Q: What does DFT-r2SCAN give for Zr₂Na₂O₅ [C2/c, #15]?
A: The calculated density is 4.01 g/cm3, the formation energy with respect to competing phases is 110 meV/atom and the cohesive energy is 6.09 eV/atom.

Task: estimate the r2SCAN+rVV10 result for Co₂BiRbO₆ [C2/m, #12].
Answer: calculated density 5.48 g/cm3, formation energy with respect to competing phases 58 meV/atom and cohesive energy 4.39 eV/atom